First-principles data

Formula & Symmetry & System & Method & Electronic permittivity & measured \\
\hline
PbHfO$_{3}$ (lead hafnate) & No. 55 & - & HSEsol & 5.26 & - \\
zinc-blende InP & F-43m & on the r2SCAN+rVV10 structure & r2SCAN+rVV10 with independent particles and r2SCAN+rVV10's gap & 9.87 & electronic permittivity = 9.55 (zincblende) \\
ZnBa$_{2}$Si$_{2}$O$_{7}$ & No. 15 & at the r2SCAN+D4 geometry & r2SCAN meta-GGA & 3.00 & - \\
double perovskite barium gadolinium niobate & No. 87 & - & RPBE & 4.91 & - \\